{"formula": "Ni4Cu4GaAl7", "sg": "P4mm", "xc": "DFT (r2SCAN)", "magnetization M [Bohr magnetons per atom]": 0.00}
{"formula": "TiTaFeCoAs₂", "sg": "P2₁/m", "xc": "DFT (r2SCAN)", "largest atomic magnetic moment [μ_B]": 2.42, "μ0M [T]": 0.00, "abs(P(EF)) [%]": 0.00, "energy gain of the FM state over the most stable alternative spin configuration [meV per magnetic atom]": -24}
{"formula": "FeGaSiO₅", "sg": "Pnma", "xc": "DFT (r2SCAN)", "modulus of elasticity in shear [GPa]": 66, "Young's modulus of elasticity [GPa]": 172}
{"formula": "FeNi₄Zn₂B₂As", "sg": "P4/mbm", "xc": "DFT (r2SCAN)", "theoretical density [g/cm³]": 8.07, "formation energy with respect to competing phases [meV/atom]": 136, "cohesive energy of the solid [eV atom⁻¹]": 4.29, "N(EF) [per eV per atom]": 0.42}